Simulation summary

According to PBEsol on rescaled r²SCAN geometries, the V_Al–C complex in cubic rhodium aluminide (Pm-3m) (remark: not checked against measurements) has a common logarithm of the vacancy content per matrix atom that puts half of the C in C–vacancy complexes at 100 °C of -10.1, a common logarithm of the vacancy content per matrix atom that puts half of the C in C–vacancy complexes at 400 °C of -5.9 and a common logarithm of the vacancy content per matrix atom that puts half of the C in C–vacancy complexes at 800 °C of -4.1. At the RPBE on rescaled r²SCAN geometries level, the V_Al–C complex in cubic trinickel aluminide (Pm-3m) (remark: not checked against measurements; run without spin, though r2SCAN would give the crystal moments) shows a common logarithm of the vacancy content per matrix atom that puts half of the C in C–vacancy complexes at 100 °C of -3.4, a common logarithm of the vacancy content per matrix atom that puts half of the C in C–vacancy complexes at 400 °C of -2.5 and a common logarithm of the vacancy content per matrix atom that puts half of the C in C–vacancy complexes at 800 °C of -2.2. According to RPBE on rescaled r²SCAN geometries, C trapped at a vacancy of Au in AuAl2 (Fm-3m) (remark: not checked against measurements) has a common logarithm of the vacancy content per matrix atom that puts half of the C in C–vacancy complexes at 100 °C of -30.9, a common logarithm of the vacancy content per matrix atom that puts half of the C in C–vacancy complexes at 400 °C of -17.9 and a common logarithm of the vacancy content per matrix atom that puts half of the C in C–vacancy complexes at 800 °C of -11.9. According to RPBE on rescaled r²SCAN geometries, C trapped at a vacancy of Al in OsAl (Pm-3m) (remark: not checked against measurements; the lone vacancy reconstructs, with one Os atom moved from its own site to a site of Al) has a common logarithm of the vacancy content per matrix atom that puts half of the C in C–vacancy complexes at 100 °C of -9.4, a common logarithm of the vacancy content per matrix atom that puts half of the C in C–vacancy complexes at 400 °C of -5.1 and a common logarithm of the vacancy content per matrix atom that puts half of the C in C–vacancy complexes at 800 °C of -3.2.